Computed values

* H interstitial in amorphous In-Ga-Zn-O (In:Ga:Zn = 2:2:1), q = -1, H attached to an O that binds In at 2.14 Å and 2.15 Å, with the second-nearest O 2.36 Å from H: r2SCAN (remark: a learned potential made the glass; this method's wavenumbers just missed their lab check) harmonic O-H stretch wavenumber 3783 cm-1, O-H bond length 0.963 Å, Bader charge of H 0.56 e
* interstitial H in amorphous In-Ga-Sn oxide (In:Ga:Sn = 4:1:1), charge -1, as a hydroxyl whose O is bonded to In at 2.15 Å, In at 2.16 Å, with the next O 1.75 Å from H: r2SCAN (remark: a learned potential made the glass; this method's wavenumbers just missed their lab check) harmonic O-H stretch wavenumber 3414 cm-1, O-H bond length 0.979 Å, Bader charge of H 0.60 e
* H interstitial in amorphous In-Ga-Zn-O (In:Ga:Zn = 2:1:1), in charge state +1, bonded as H–O(Ga)(Zn)2 with O–Ga 1.94 Å and O–Zn 2.19, 2.31 Å, next O 2.35 Å from H: r2SCAN (remark: a learned potential made the glass; this method's wavenumbers just missed their lab check) harmonic O-H stretch wavenumber 3633 cm-1, O-H bond length 0.973 Å, Bader charge of H 0.60 e
* low-density amorphous InGaZnO4 (mass density 4.75 g/cm³) containing an H_i defect, q = -1, hydroxyl site: O coordinated by Zn (2.02 Å), Zn (2.16 Å), In (2.31 Å), next O 2.33 Å away from H: r2SCAN (remark: a learned potential made the glass; this method's wavenumbers just missed their lab check) harmonic O-H stretch wavenumber 3738 cm-1, O-H bond length 0.966 Å, Bader charge of H 0.58 e
* interstitial H in amorphous In-Ga oxide (In:Ga = 2:1), charge +1, as a hydroxyl whose O is bonded to In at 2.13 Å, In at 2.16 Å, with the next O 1.84 Å from H: r2SCAN (remark: a learned potential made the glass; this method's wavenumbers just missed their lab check) harmonic O-H stretch wavenumber 3322 cm-1, O-H bond length 0.985 Å, Bader charge of H 0.59 e
* interstitial hydrogen in amorphous gallium zinc oxide (Ga:Zn = 1:1), q = -1, H attached to an O that binds Zn at 1.89 Å and 1.98 Å, with the second-nearest O 2.19 Å from H: r2SCAN (remark: a learned potential made the glass; this method's wavenumbers just missed their lab check) harmonic O-H stretch wavenumber 3674 cm-1, O-H bond length 0.970 Å, Bader charge of H 0.59 e
* interstitial hydrogen in amorphous indium zinc oxide (In:Zn = 2:1), -1 charge state, Zn–OH–In hydroxyl, d(Zn–O) = 1.96 Å, d(In–O) = 2.12 Å, d(H···O) = 1.58 Å to the next O: r2SCAN (remark: a learned potential made the glass; this method's wavenumbers just missed their lab check) harmonic O-H stretch wavenumber 3136 cm-1, O-H bond length 0.990 Å, Bader charge of H 0.60 e
* interstitial hydrogen in amorphous gallium zinc oxide (Ga:Zn = 2:1), in charge state +1, bonded as H–O(Ga)(Zn)2 with O–Ga 1.95 Å and O–Zn 2.10, 2.10 Å, next O 1.75 Å from H: r2SCAN (remark: a learned potential made the glass; this method's wavenumbers just missed their lab check) harmonic O-H stretch wavenumber 3054 cm-1, O-H bond length 1.000 Å, Bader charge of H 0.63 e
* H interstitial in amorphous In-Ga-Zn-O (In:Ga:Zn = 1:1:2), +1 charge state, Zn–OH–In hydroxyl, d(Zn–O) = 1.96 Å, d(In–O) = 2.13 Å, d(H···O) = 1.78 Å to the next O: r2SCAN (remark: a learned potential made the glass; this method's wavenumbers just missed their lab check) harmonic O-H stretch wavenumber 3427 cm-1, O-H bond length 0.979 Å, Bader charge of H 0.60 e
* H interstitial in amorphous In-Ga-Zn-O (In:Ga:Zn = 3:1:2), -1 charge state, Ga–OH–In hydroxyl, d(Ga–O) = 1.84 Å, d(In–O) = 2.21 Å, d(H···O) = 2.08 Å to the next O: r2SCAN (remark: a learned potential made the glass; this method's wavenumbers just missed their lab check) harmonic O-H stretch wavenumber 3718 cm-1, O-H bond length 0.966 Å, Bader charge of H 0.60 e
* interstitial H in amorphous In-Ga-Zn oxide (In:Ga:Zn = 1:2:1), charge +1, as a hydroxyl whose O is bonded to Zn at 1.99 Å, Zn at 2.03 Å, Zn at 2.09 Å, with the next O 2.58 Å from H: r2SCAN (remark: a learned potential made the glass; this method's wavenumbers just missed their lab check) harmonic O-H stretch wavenumber 3732 cm-1, O-H bond length 0.967 Å, Bader charge of H 0.58 e
* interstitial H in amorphous In-Ga-Zn oxide (In:Ga:Zn = 1:1:4), charge -1, as a hydroxyl whose O is bonded to Zn at 1.99 Å, Zn at 2.03 Å, with the next O 2.36 Å from H: r2SCAN (remark: a learned potential made the glass; this method's wavenumbers just missed their lab check) harmonic O-H stretch wavenumber 3689 cm-1, O-H bond length 0.969 Å, Bader charge of H 0.57 e
* interstitial hydrogen in amorphous indium zinc oxide (In:Zn = 5:1), in charge state +1, bonded as H–O(Zn)(In)2 with O–Zn 1.96 Å and O–In 2.22, 2.39 Å, next O 1.63 Å from H: r2SCAN (remark: a learned potential made the glass; this method's wavenumbers just missed their lab check) harmonic O-H stretch wavenumber 2856 cm-1, O-H bond length 1.008 Å, Bader charge of H 0.62 e
* interstitial H in amorphous In-Zn oxide (In:Zn = 1:5), charge +1, as a hydroxyl whose O is bonded to Zn at 2.04 Å, Zn at 2.06 Å, In at 2.47 Å, with the next O 1.72 Å from H: r2SCAN (remark: a learned potential made the glass; this method's wavenumbers just missed their lab check) harmonic O-H stretch wavenumber 3219 cm-1, O-H bond length 0.989 Å, Bader charge of H 0.59 e
* interstitial H in amorphous In-Ga oxide (In:Ga = 3:1), charge -1, as a hydroxyl whose O is bonded to In at 2.10 Å, In at 2.24 Å, with the next O 1.81 Å from H: r2SCAN (remark: a learned potential made the glass; this method's wavenumbers just missed their lab check) harmonic O-H stretch wavenumber 3364 cm-1, O-H bond length 0.982 Å, Bader charge of H 0.59 e
* H interstitial in amorphous In-Ga-Zn-O (In:Ga:Zn = 3:2:1), in charge state -1, bonded as H–O(Ga)(In)2 with O–Ga 1.97 Å and O–In 2.22, 2.36 Å, next O 1.6 Å from H: r2SCAN (remark: a learned potential made the glass; this method's wavenumbers just missed their lab check) harmonic O-H stretch wavenumber 2881 cm-1, O-H bond length 1.007 Å, Bader charge of H 0.64 e
* H interstitial in amorphous In-Ga-Zn-O (In:Ga:Zn = 1:4:1), +1 charge state, Ga–OH–In hydroxyl, d(Ga–O) = 1.93 Å, d(In–O) = 2.30 Å, d(H···O) = 2.57 Å to the next O: r2SCAN (remark: a learned potential made the glass; this method's wavenumbers just missed their lab check) harmonic O-H stretch wavenumber 3735 cm-1, O-H bond length 0.967 Å, Bader charge of H 0.57 e
* interstitial hydrogen in amorphous indium gallium oxide (In:Ga = 1:1), -1 charge state, Ga–OH–In hydroxyl, d(Ga–O) = 1.99 Å, d(In–O) = 2.14 Å, d(H···O) = 2.28 Å to the next O: r2SCAN (remark: a learned potential made the glass; this method's wavenumbers just missed their lab check) harmonic O-H stretch wavenumber 3745 cm-1, O-H bond length 0.964 Å, Bader charge of H 0.56 e
* a-In2O3 with interstitial H, q = +1, H attached to an O that binds In at 2.10 Å and 2.27 Å, with the second-nearest O 1.74 Å from H: r2SCAN (remark: a learned potential made the glass; this method's wavenumbers just missed their lab check) harmonic O-H stretch wavenumber 3349 cm-1, O-H bond length 0.981 Å, Bader charge of H 0.59 e
* interstitial hydrogen in amorphous gallium zinc oxide (Ga:Zn = 1:2), q = -1, H attached to an O that binds Zn at 1.89 Å and 2.13 Å, with the second-nearest O 2.49 Å from H: r2SCAN (remark: a learned potential made the glass; this method's wavenumbers just missed their lab check) harmonic O-H stretch wavenumber 3617 cm-1, O-H bond length 0.967 Å, Bader charge of H 0.52 e
* interstitial H in amorphous Ga-Zn oxide (Ga:Zn = 1:5), charge -1, as a hydroxyl whose O is bonded to Ga at 1.91 Å, Zn at 2.08 Å, Zn at 2.18 Å, with the next O 2.36 Å from H: r2SCAN (remark: a learned potential made the glass; this method's wavenumbers just missed their lab check) harmonic O-H stretch wavenumber 3630 cm-1, O-H bond length 0.971 Å, Bader charge of H 0.60 e
* interstitial hydrogen in amorphous indium zinc oxide (In:Zn = 1:1), +1 charge state, OH with O bonded to In×3 (2.15/2.18/2.54 Å), d(H···O) = 1.68 Å to the next O: r2SCAN (remark: a learned potential made the glass; this method's wavenumbers just missed their lab check) harmonic O-H stretch wavenumber 3129 cm-1, O-H bond length 0.993 Å, Bader charge of H 0.62 e
* H interstitial in amorphous In-Ga-Zn-O (In:Ga:Zn = 5:1:6), in charge state +1, bonded as H–O(Zn)(In)2 with O–Zn 2.05 Å and O–In 2.10, 2.54 Å, next O 2.18 Å from H: r2SCAN (remark: a learned potential made the glass; this method's wavenumbers just missed their lab check) harmonic O-H stretch wavenumber 3641 cm-1, O-H bond length 0.971 Å, Bader charge of H 0.57 e
* H interstitial in amorphous In-Ga-Zn-O (In:Ga:Zn = 1:3:6), in charge state +1, bonded as H–O(Ga)(Zn)2 with O–Ga 1.89 Å and O–Zn 2.10, 2.21 Å, next O 2.0 Å from H: r2SCAN (remark: a learned potential made the glass; this method's wavenumbers just missed their lab check) harmonic O-H stretch wavenumber 3517 cm-1, O-H bond length 0.977 Å, Bader charge of H 0.61 e